We ran r²SCAN+SOC on a strontium atom occupying a barium lattice site (6-fold site) in tetragonal Ba₂Ca₂PBiO [I4mm] (1 out of 10) (remark: doubtful: it includes the strain energy of another functional's geometry) and found that its substitution energy is 0.00 eV.
When NiPtAg4Cu10 [Pm] is calculated with DFT-HSE06 (remark: doubtful: it includes the strain energy of another functional's geometry), the energy of mixing from NiAg2Cu5 and PtAg2Cu5 in the R3m structure is -10.16 meV/atom.
When the (100) surface of HfVGe [P4/nmm] (14.6 Å film) is calculated with DFT-HSE06, the density of states within about 0.2 eV of the Fermi level is 0.414 states/eV per atom.
We ran MS-B86bl on a neutral Ag vacancy in BaAg2Al2 [I4/mmm] (25-atom cell, from the pure elements) (remark: doubtful: it includes the strain energy of another functional's geometry) and found that its formation energy is 1.02 eV.
We ran SevenNet-0 (machine-learned potential) on orthorhombic Hf₆CuZn₅ [Immm] (remark: without LO-TO splitting) and found that its highest zone-center phonon is 152 cm⁻¹.
When Sb substituting for Ti in ZrTi2N4 [Cmcm] (12.5% Sb) is calculated with optB88-vdW, the density of states within about 0.4 eV of the Fermi level is 0.081 states/eV per atom.
We ran DFT (LDA) on hexagonal KPbBi(101̄0) [P6₃mc] (film 12.0 angstroms in thickness) and found that its work function is 3.55 eV.
When Mn2AlSi [I4/mmm] is calculated with DFT-r2SCAN, the volume is 12.4 Å³ per atom.